First-principles data

Within r2SCAN, LiOsAl2 intermetallic (Fm-3m) is found to have an incompressibility of 146 GPa, a shear modulus of 69 GPa and an elastic modulus of 180 GPa.

Within r2SCAN+rVV10, BaPd2P2 (barium palladium phosphide) (P4/mmm) is found to have a solar absorptance of a flat surface of 53 %, a localised surface plasmon Q factor (−ε1/ε2) for 633 nm light of 0.00, a reflectance at 633 nm of 33 %, a T_vis (daylight, 10 nm thick film) of 49 %, a reflectance difference between polarizations at 633 nm of 8 points and a median-to-maximum ratio of the plasma frequencies along the three principal axes of 1.

PaReO6 (protactinium rhenium oxide) (R-3) was studied in r2SCAN, where its ion-clamped dielectric constant equals 5.95, its minimum optical vibrational frequency equals 78 cm^-1, its highest Γ-point phonon frequency including LO–TO splitting equals 960 cm^-1 and its width of the range with a negative dielectric constant within the 770–1250 cm⁻¹ window equals 89 cm^-1.

sulvanite-type copper tantalum selenide (P-43m) (temperature: 300, bands: hse06, carriers: electrons, doping: 19) was studied in AMSET (r2SCAN's bands fitted to HSE06's, with spin-orbit coupling), where its relative contribution of polar optical phonons to electron scattering in the pure crystal at 300 K equals 62 %, its Fröhlich scattering rate for electrons in the pristine material at 300 K equals 9.7 per ps and its AMSET-predicted Seebeck coefficient α at 300 K for 10¹⁹ cm⁻³ electron doping equals -464 μV K⁻¹.

Within anisotropic Eliashberg theory in PBEsol, MgZn2-type KPb2 is found to have a superconducting transition temperature from anisotropic Eliashberg theory of 1.2 K.

Within r2SCAN, VO2F (vanadium dioxide fluoride) (Cc) is found to have a cell volume per atom of 12 Å³ per atom.

Within r2SCAN, As1 Cs2 Sb1 Sn1 (C2/m) is found to have a cell volume per atom of 44 Å³ per atom.

LN-type zinc metatitanate was studied in r2SCAN, for one domain at 0 K, where its abs(d33) equals 11.0 pC/N.

Mg2PtGa (Fm-3m) was studied in r2SCAN, where its spectral bandwidth of optical hyperbolicity equals 0.00 eV, its CIE 1976 a,b chroma equals 4, its L* value equals 94, its a* value equals -1, its CIELAB b* equals 4 and its minimum principal-axis plasma energy ħω_p,min equals 8.40 eV.

Within r2SCAN, Li6TlTe (R-3m) is found to have a ρ of 3.99 g/cm^3, an E_hull (compound itself excluded from the hull) of 46 meV/atom, a cohesive energy (E_coh) of 2.27 eV atom⁻¹ and a density of states at the Fermi level of 0.16 per eV per atom.

Within r2SCAN, from the optical spectrum, Y2Au2Tl (P4/mbm) is found to have a conduction-electron plasma energy of 4.20 eV.

Within r2SCAN, Li2CuTaO4 (lithium copper tantalum oxide) (C2/m) (element: O) is found to have a mean O 1s core-level shift due to screening of 1.51 eV.

Cr2SnS4 (chromium tin sulfide) (P2/m) was studied in r2SCAN, where its net magnetization equals 0.9 μB/atom.

Within r2SCAN, TaNiPt intermetallic (I4mm) is found to have a computed bandgap of 0.0 eV.

Within G0W0@r2SCAN, AlPO4 (C2221) is found to have a computed difference between the direct and fundamental G0W0 band gaps without excitonic effects of 0.00 eV.

Within r2SCAN, CaMg2Ga2N4 (calcium magnesium gallium nitride) (C2/m) is found to have a cell volume per atom of 13 Å³ per atom.

Within r2SCAN with independent particles and HSE06's gap, where absorption reaches 1 per μm, chalcopyrite copper aluminium ditelluride (gap: HSE06, wavelength: 800, thickness: 500) is found to have a photon energy at which the absorption coefficient reaches 1 μm⁻¹ of 2.30 eV.

Within r2SCAN+rVV10, SnCl2F2 (Cmce) is found to have an ω_max(Γ) without LO-TO splitting of 521 cm^-1, a position of the strongest Raman peak between 120 and 400 cm⁻¹ of 361 cm^-1, a Raman efficiency of the most intense line between 120 and 400 cm⁻¹ of 406.5 10⁻⁹ per cm and steradian, a total Raman dS/dΩ (non-LO modes, 120–400 cm⁻¹) of 426.9 10⁻⁹ per cm and steradian and an area of the strongest Raman peak at 120–400 cm⁻¹ normalized to the total area above 50 cm⁻¹ (LO phonons omitted) of 55 %.

Within r2SCAN, NiRuP4 (P21) (remark: without LO-TO splitting) is found to have a highest phonon wavenumber at q = 0 (without LO–TO splitting) of 494 cm^-1.

Al2 Li2 S6 Si1 (Cc) was studied in r2SCAN, where its formation energy per atom equals -1.3 eV atom⁻¹.

Within PBEsol, B1 Cl3 H4 Li4 (P31c) is found to have a cell volume per atom of 14 Å³ per atom.

Within an independent-particle absorption spectrum (r2SCAN+rVV10, shifted to HSE06's gap), K3TaSe4 (potassium tantalum selenide) (I-43m) is found to have a birefringence at 589 nm of 0.000, an index of refraction n for 589 nm light of 2.32 and a computed energy of the absorption threshold above the fundamental gap of 0.00 eV.

Within HSE06, CaPa2N4 (calcium protactinium nitride) (Pnma) is found to have a computed lowest direct bandgap of 2.78 eV and a computed E_gap with SO coupling of 2.78 eV.

Within r2SCAN, LaNiBN (P4/nmm) is found to have a net magnetization of 0.0 μB/atom.